reaction Al(Me-amd)Cl* → Al(Me-amd)* + Cl* on Al/Cu-terminated θ-CuAl2(101), Me-amd: N,N'-dimethylacetamidinate; harmonic transition-state theory on RPBE//rev-vdW-DF2; log10 of the forward rate constant in s⁻¹ at 200 °C 11.3; log10 of the forward rate constant in s⁻¹ at 300 °C 11.5; log10 of the forward rate constant in s⁻¹ at 400 °C 11.7; common logarithm of the rate constant of the back reaction in s⁻¹ per site, at 300 °C and unit coverages 13.1
HCN* dissociation to CH* + N* on N/Ir(111) with an initial coverage of 3.9 N atoms/nm², in-plane cell area 1.03 nm²; harmonic transition-state theory on r2SCAN+rVV10//rev-vdW-DF2 (remark: the same calculation in rev-vdW-DF2 missed its lab check on clean surfaces' barriers; the barrier may be too high, as the path starts above the reactants' lowest state; the layer rearranges into a higher form than its reference, and a lower one may exist); log10 of the forward rate constant in s⁻¹ at 200 °C -1.5; log10 of the forward rate constant in s⁻¹ at 300 °C 0.8; log10 of the forward rate constant in s⁻¹ at 400 °C 2.4; common logarithm of the rate constant of the back reaction in s⁻¹ per site, at 300 °C and unit coverages -1.5
surface reaction TiI4* + H* ⟶ TiI3* + HI* over Al-terminated Al3Ti(110) with 17.1 nm⁻² of preadsorbed H, in-plane cell area 1.4 nm²; harmonic transition-state theory on rev-vdW-DF2 (remark: this method missed its lab check on clean surfaces' barriers; the surface itself rearranges; the layer rearranges into a higher form than its reference, and a lower one may exist; an adsorbed state may be short-lived; it may split as it lands; close to its periodic image, so may depend on the cell's size; the search may have missed a lower arrangement of the layer; may be too fast, as any rise to the separated fragments isn't counted); log10 of the forward rate constant in s⁻¹ at 200 °C, per site at unit coverages -1.3; log10 of the forward rate constant in s⁻¹ at 300 °C, per site at unit coverages 1.2; log10 of the forward rate constant in s⁻¹ at 400 °C, per site at unit coverages 3.0
reaction Ru(cod)(CO)3* → Ru(CO)3* + cod* on Ru(0001) precovered with 7.5 O per nm², 1.59 nm² cell, cod: 1,5-cyclooctadiene; harmonic transition-state theory on RPBE//rev-vdW-DF2 (remark: a ligand is bound by another atom than usual; the barrier may be far too high, as the path may not begin at the reactant's lowest pose; only an estimate, as no saddle converged; may be too fast, as any rise to the separated fragments isn't counted); log10 of the forward rate constant in s⁻¹ at 200 °C 7.0; log10 of the forward rate constant in s⁻¹ at 300 °C 8.9; log10 of the forward rate constant in s⁻¹ at 400 °C 10.2
the reaction Ni(Me-amd)2* + H* → Ni(Me-amd)* + HMe-amd* on Al-terminated Ni2Al3(10-11), HMe-amd: N,N'-dimethylacetamidine, Me-amd: N,N'-dimethylacetamidinate; harmonic transition-state theory on RPBE//rev-vdW-DF2 (remark: the saddle is only one stage's, and another may be higher; a lower path, on which other bonds change too, may exist; the barrier may be far too high, as the path may not begin at the reactant's lowest pose; DFT didn't follow the whole path); log10 of the forward rate constant in s⁻¹ at 200 °C, per site at unit coverages -5.9; log10 of the forward rate constant in s⁻¹ at 300 °C, per site at unit coverages -2.7; log10 of the forward rate constant in s⁻¹ at 400 °C, per site at unit coverages -0.5; common logarithm of the rate constant of the back reaction in s⁻¹ per site, at 300 °C and unit coverages -6.2
Al(C$_2$H$_5$)$_3$* → Al(C$_2$H$_5$)$_2$* + C$_2$H$_5$* step on a mixed Al/Sc-terminated Al$_3$Sc(111) slab carrying 2.5 co-adsorbed Cp per nm², in-plane cell area 2.03 nm²; harmonic transition-state theory on rev-vdW-DF2 (remark: this method missed its lab check on clean surfaces' barriers; the surface itself rearranges; may be too fast, as any rise to the separated fragments isn't counted); log10 of the forward rate constant in s⁻¹ at 200 °C 9.2; log10 of the forward rate constant in s⁻¹ at 300 °C 9.7; log10 of the forward rate constant in s⁻¹ at 400 °C 10.1
reaction Rh(C2H4)(acac)* → Rh(acac)* + C2H4* on Rh(100), acac: acetylacetonate; harmonic transition-state theory on rev-vdW-DF2 (remark: this method missed its lab check on barriers); log10 of the forward rate constant in s⁻¹ at 200 °C 6.4; log10 of the forward rate constant in s⁻¹ at 300 °C 7.4; log10 of the forward rate constant in s⁻¹ at 400 °C 8.2; common logarithm of the rate constant of the back reaction in s⁻¹ per site, at 300 °C and unit coverages 8.5
reaction Pt(CH3)2(CO)2* → Pt(CH3)(CO)2* + CH3* on Si-terminated PtSi(011) (axes b < a < c) precovered with 5.7 Cl per nm², in-plane cell area 1.58 nm²; harmonic transition-state theory on RPBE//rev-vdW-DF2 (remark: the surface itself rearranges; may be too fast, as any rise to the separated fragments isn't counted; the reactant is unbound in this method, so this means little); log10 of the forward rate constant in s⁻¹ at 200 °C -23.6; log10 of the forward rate constant in s⁻¹ at 300 °C -17.5; log10 of the forward rate constant in s⁻¹ at 400 °C -13.2
reaction Al(EtCp)(CH3)2* → Al(EtCp)(CH3)* + CH3* on Al/Ru-terminated RuAl(110); harmonic transition-state theory on r2SCAN+rVV10//rev-vdW-DF2 (remark: the same calculation in rev-vdW-DF2 missed its lab check on barriers; an adsorbate's ring lies on the surface, and has nearly left its metal; the slab's lower magnetic state isn't used); log10 of the forward rate constant in s⁻¹ at 200 °C 12.3; log10 of the forward rate constant in s⁻¹ at 300 °C 12.4; log10 of the forward rate constant in s⁻¹ at 400 °C 12.5; common logarithm of the rate constant of the back reaction in s⁻¹ per site, at 300 °C and unit coverages 10.5
the reaction CH3N* → CH3* + N* on Pt(111); harmonic transition-state theory on RPBE//rev-vdW-DF2; log10 of the forward rate constant in s⁻¹ at 200 °C -5.3; log10 of the forward rate constant in s⁻¹ at 300 °C -2.0; log10 of the forward rate constant in s⁻¹ at 400 °C 0.3; common logarithm of the rate constant of the back reaction in s⁻¹ per site, at 300 °C and unit coverages -0.2
SiHI$_2$–H bond-breaking step SiH$_2$I$_2$* → SiHI$_2$* + H* on Si-terminated NiSi$_2$(111) with 1.7 PF$_3$ nm⁻² preadsorbed, in-plane cell area 1.15 nm²; harmonic transition-state theory on optB88-vdW//rev-vdW-DF2 (remark: the same calculation in rev-vdW-DF2 missed its lab check on clean surfaces' barriers; an adsorbed state may be short-lived); log10 of the forward rate constant in s⁻¹ at 200 °C 6.3; log10 of the forward rate constant in s⁻¹ at 300 °C 7.4; log10 of the forward rate constant in s⁻¹ at 400 °C 8.2; common logarithm of the rate constant of the back reaction in s⁻¹ per site, at 300 °C and unit coverages -1.3
SiH$_3$SiH$_2$–H bond-breaking step Si$_2$H$_6$* → SiH$_3$SiH$_2$* + H* on Si-terminated CoSi$_2$(111) with 1.8 PF$_3$ nm⁻² preadsorbed, in-plane cell area 1.12 nm²; harmonic transition-state theory on optB88-vdW//rev-vdW-DF2 (remark: the same calculation in rev-vdW-DF2 missed its lab check on clean surfaces' barriers; the barrier may be far too high, as the top wasn't joined to the reactant; no saddle, as the path falls straight to the products); log10 of the forward rate constant in s⁻¹ at 200 °C 7.3; log10 of the forward rate constant in s⁻¹ at 300 °C 8.1; log10 of the forward rate constant in s⁻¹ at 400 °C 8.7
hydrogen transfer to the surface (Si$_2$H$_6$* → SiH$_3$SiH$_2$* + H*) on Si-terminated C54-TiSi$_2$(111) with an initial I adatom density of 5.9 nm⁻², in-plane cell area 1.36 nm²; harmonic transition-state theory on optB88-vdW//rev-vdW-DF2 (remark: the same calculation in rev-vdW-DF2 missed its lab check on clean surfaces' barriers; the layer has a lower arrangement that the search missed; the surface itself rearranges; the layer rearranges into a higher form than its reference, and a lower one may exist); log10 of the forward rate constant in s⁻¹ at 200 °C 4.0; log10 of the forward rate constant in s⁻¹ at 300 °C 5.2; log10 of the forward rate constant in s⁻¹ at 400 °C 6.1
the reaction N2O* → NO* + N* on Mo(110) precovered with 2.7 CH2CHCH2 per nm², 1.12 nm² cell; harmonic transition-state theory on rev-vdW-DF2 (remark: this method missed its lab check on clean surfaces' barriers; an adsorbed state may be short-lived; it may split as it lands); log10 of the forward rate constant in s⁻¹ at 200 °C 7.5; log10 of the forward rate constant in s⁻¹ at 300 °C 8.4; log10 of the forward rate constant in s⁻¹ at 400 °C 9.1
the reaction NiCpN* → Ni(Cp)* + N* on Al-terminated NiAl(100); harmonic transition-state theory on RPBE//rev-vdW-DF2; log10 of the forward rate constant in s⁻¹ at 200 °C 8.3; log10 of the forward rate constant in s⁻¹ at 300 °C 9.1; log10 of the forward rate constant in s⁻¹ at 400 °C 9.6; common logarithm of the rate constant of the back reaction in s⁻¹ per site, at 300 °C and unit coverages -5.3
reaction Hf(HN(CH3)2)CpN* → HfCpN* + HN(CH3)2* on Hf/N-terminated HfN(100); harmonic transition-state theory on rev-vdW-DF2 (remark: this method missed its lab check on barriers); log10 of the forward rate constant in s⁻¹ at 200 °C 8.6; log10 of the forward rate constant in s⁻¹ at 300 °C 9.3; log10 of the forward rate constant in s⁻¹ at 400 °C 9.8; common logarithm of the rate constant of the back reaction in s⁻¹ per site, at 300 °C and unit coverages 6.2
SiFI3* dissociation to SiI3* + F* over the hexagonal MoSi2(10-11) surface with Si termination; harmonic transition-state theory on rev-vdW-DF2 (remark: this method missed its lab check on barriers); log10 of the forward rate constant in s⁻¹ at 200 °C 2.2; log10 of the forward rate constant in s⁻¹ at 300 °C 4.0; log10 of the forward rate constant in s⁻¹ at 400 °C 5.3; log10 of the probability of reaction per surface impingement from the gas at 300 °C -7.7
the reaction Zr(CH3O)(MeCp)(CH3)* → Zr(MeCp)(CH3)* + CH3O* on Al-terminated D023-ZrAl3(110); harmonic transition-state theory on optB88-vdW//rev-vdW-DF2 (remark: the same calculation in rev-vdW-DF2 missed its lab check on barriers); log10 of the forward rate constant in s⁻¹ at 200 °C 5.3; log10 of the forward rate constant in s⁻¹ at 300 °C 6.6; log10 of the forward rate constant in s⁻¹ at 400 °C 7.6; common logarithm of the rate constant of the back reaction in s⁻¹ per site, at 300 °C and unit coverages 4.3
reaction AlCpCl2* → AlCpCl* + Cl* on Al/Cu-terminated η2-CuAl(001) (axes b < c < a); harmonic transition-state theory on RPBE//rev-vdW-DF2; log10 of the forward rate constant in s⁻¹ at 200 °C 12.1; log10 of the forward rate constant in s⁻¹ at 300 °C 12.4; log10 of the forward rate constant in s⁻¹ at 400 °C 12.5; common logarithm of the rate constant of the back reaction in s⁻¹ per site, at 300 °C and unit coverages 11.5; log10 of the probability of reaction per surface impingement from the gas at 300 °C 0.0
bond scission in adsorbed SiFI$_2$ yielding SiFI* + I* on the Ni/Si termination of NiSi(010) (Miller indices for b < a < c); harmonic transition-state theory on optB88-vdW//rev-vdW-DF2 (remark: the same calculation in rev-vdW-DF2 missed its lab check on barriers); log10 of the forward rate constant in s⁻¹ at 200 °C 11.0; log10 of the forward rate constant in s⁻¹ at 300 °C 11.2; log10 of the forward rate constant in s⁻¹ at 400 °C 11.3; common logarithm of the rate constant of the back reaction in s⁻¹ per site, at 300 °C and unit coverages 4.4